Calculated properties

Calculations on the (010) face of BaScCuTe$_3$ (space group P2$_1$/m) (8.5 Å film) with r2SCAN+D3(BJ)-ATM+SOC (remark: doubtful: it includes the strain energy of another functional's geometry) yield a surface formation energy of 0.56 J/m^2.